crystal & space group & system & functional & result \\
\hline
Cu2NiTiO4 & P2/c & - & r²SCAN+U & shear modulus of elasticity 51 GPa; tensile modulus 137 GPa \\
IrPTe & P213 & temperature: 300 & r2SCAN & κL along c at 300 K (r2SCAN-BTE) 36.27 W/(m·K); relative increase in r²SCAN κ_lat at T = 300 K on removing phonon-isotope scattering 7.6 % \\
CuZn2Te2I & P3m1, #156 & - & r2SCAN & shear modulus of elasticity 22 GPa; tensile modulus 56 GPa \\
CaCu2O2 & I4_1/amd, #141 & temperature: 600, bands: hse06, doping: 21 & Boltzmann transport with scattering in proportion to the density of states (r²SCAN's bands fitted to HSE06's, with spin-orbit coupling) & Seebeck coefficient α with DOS-proportional scattering at a p-type doping level of 10²¹ cm⁻³ and 600 K 119 μV/K \\
Hf3NbRe3Os & P4mm, #99 & - & r²SCAN+rVV10 & shear modulus of elasticity 115 GPa; tensile modulus 298 GPa \\
Na4Cu2TiSnO8 & P-1, #2 & - & r²SCAN+U & volume per atom 11.0 Å³/atom \\
TaCoNiB2 & I-4m2 & (103) surface, no spin & r2SCAN & surface energy 3.07 J/m² \\
Ga3AlO6 & R-3 & carriers: electrons & HSE06 & smallest HSE06 direct gap between the first and second conduction bands near the band edge (up to 5 eV) 2.55 eV \\
Ca4SnTe5 & P4/nmm, #129 & - & HSE06 & calculated energy gap 0.92 eV \\
Nb12Ge3Sb & Cmmm, #65 & - & r2SCAN & ΔHf -0.33 eV/atom \\
SbOF & P2_12_12_1, #19 & (100) surface & r²SCAN+D4 & surface energy 0.25 J/m² \\
ordered Mg0.75Cd0.25Sb2 & C222, #21 & temperature: 600, bands: hse06, carriers: electrons, doping: 19 & phonons at Γ and the response to a field (r²SCAN+rVV10) & relative permittivity εr (static, AMSET input) 18.8; polar phonon effective energy ħω_eff 15 meV \\
MgV2N3 & R-3m, #166 & - & r2SCAN & ΔHf -1.20 eV/atom \\
Te7S2 & C2, #5 & temperature: 300, bands: hse06, carriers: electrons, doping: 19 & AMSET without the carriers' screening of phonons (r²SCAN's bands fitted to HSE06's, with spin-orbit coupling) & S (AMSET, ne = 10¹⁹ cm⁻³, T = 300 K) -264 μV/K; (S²σ)_max (n-type, T = 300 K, AMSET) 14.8 μW/(cm K²); AMSET power factor at 300 K and optimal electron doping along the most favourable axis 15.6 μW/(cm K²); n-type power factor anisotropy at 300 K (AMSET, best-axis peak over worst-axis value at the same doping) 1.1; zT_max (n-type, 300 K, assumed κ_lat) 0.35 \\
Ge2Te3 & P1, #1 & - & r²SCAN+rVV10 & bulk modulus 12 GPa \\
HfTiN2 & I4_1/amd, #141 & spin-orbit: if heavy & Eliashberg theory (on r²SCAN's linear response, with PBEsol's spin-orbit correction) & superconducting Tc within the isotropic approximation to Eliashberg theory 15.0 K; anisotropic Eliashberg Tc (r2SCAN, with any spin-orbit correction) 15.5 K; electron-phonon coupling constant λ 0.98; ω_log (r2SCAN, with any SOC correction) 23.7 meV; r2SCAN electronic specific heat coefficient γ, including any spin-orbit correction 7.08 mJ/(mol K²); clean-limit London penetration depth (r2SCAN, with any spin-orbit correction) 38 nm \\